Simulation summary

crystal & symmetry & functional & volume [Å3/atom] \\
\hline
Ga$_{3}$InRh$_{4}$Zr$_{4}$ & Imm2 & PET-MAD-S 1.6 (machine-learned potential) & 17 \\
V2Rh3 & Immm & r2SCAN+SOC & 14 \\
Sn4Zn4Te7Se & Cm & rev-vdW-DF2 & 31 \\
Ru$_{2}$NiCuLa$_{2}$Ge$_{4}$ & C222 & BEEF-vdW & 19 \\